Computed values

With r2SCAN+rVV10, we obtain for AcAl5Ir2 in Immm a magnetization M of 0.00 μ_B/atom.
Calculations on GeSe4Zn2 in I-42m with DD-RSH-CAM with spin-orbit coupling yield a calculated band gap of 2.87 eV.
Calculations on L21 Co2FeGa with r2SCAN yield a variation of reflectance R with polarisation at 633 nm of 0 points, a mean imaginary relative permittivity ε″ due to interband transitions in the 800–2500 nm range of 4.6, a ⟨σ_abs⟩/V over the 700–1350 nm band for a small sphere in H₂O of 6.1 μm² per μm³ and a ⟨σ_abs⟩/V over the 400–700 nm band for a small sphere in H₂O of 13.1 μm² per μm³.
Calculations on NaNbRb2S4 in Fddd with r2SCAN+rVV10 with independent particles and HSE06's gap, at long wavelengths yield a static birefringence Δn (IPA) of 0.027 and a static refractive index in the independent-particle approximation of 2.00.
Calculations on Cu2ZrTe2Se in C2/m with HSE06 yield a calculated lowest direct bandgap of 0.99 eV, a calculated band gap with SOC of 0.69 eV, a density of 6.27 g cm⁻³ and a signed distance to the hull of all other phases (positive above) of -4 meV atom⁻¹.
Calculations on the (104) Nb5W3 surface in P4/mmm with r2SCAN yield an E_vac − EF of 4.66 eV.
Calculations on Ag2BGaTe4 in I-4 with HSE06 yield a magnetization M of 0.00 μ_B/atom.
Calculations on V3MoO6 in R3 (gap: own, wavelength: 589, thickness: 50) with r2SCAN with independent particles and r2SCAN's gap, at long wavelengths yield a static refractive index in the independent-particle approximation of 4.96 and a static birefringence Δn (IPA) of 2.522.
Calculations on Ni6TiZn in P4/mmm with r2SCAN yield a maximum on-site magnetic moment of 0.31 μB, a μ_0M_s of 0.17 T and an abs((N_↑ − N_↓)/(N_↑ + N_↓)) at EF of 77 %.
With Boltzmann equation in PET-MAD, on a structure that the potential relaxed and DFT didn't, we obtain for Ba3O12Ta4 in Im-3m (temperature: 300) (remark: without scattering by electrons; metallic, and in good metals electrons carry most of the heat; the lattice part leaves out scattering by electrons, so may be too high) a lattice thermal conductivity along the b axis at 300 K from the Boltzmann transport equation with a machine-learning potential of 12.82 W/(m K) and a c-axis lattice thermal conductivity at 300 K from the Boltzmann transport equation with a machine-learned potential of 12.82 W/(m K).
With TASK, we obtain for O2PtRb2 in Immm a calculated smallest vertical gap minus fundamental gap at the TASK level of 0.17 eV.
Calculations on LaO3Rh in Pnma (temperature: 300) with Boltzmann equation in PET-MAD, on a structure that the potential relaxed and DFT didn't yield an isotropic average of the lattice thermal conductivity κl at 300 K from MLP-based BTE calculations of 4.06 W/(m K), a lattice thermal conductivity along the most conductive direction at 300 K from the Boltzmann transport equation with a machine-learned potential of 4.38 W/(m K), a lowest directional lattice thermal conductivity at 300 K from the Boltzmann transport equation with a machine-learning interatomic potential of 3.65 W/(m K), a κL,max/κL,min at 300 K (MLIP, BTE) of 1.20, an isotopically pure mean κL at 300 K (MLIP, BTE) of 4.06 W/(m K) and a mean relative phonon linewidth at 300 K (BTE, machine-learning potential) of 3.19 %. Experiment gives it a thermal conductivity of 1.5 W/(m K) (GdFeO3 type, polycrystal, 300 K).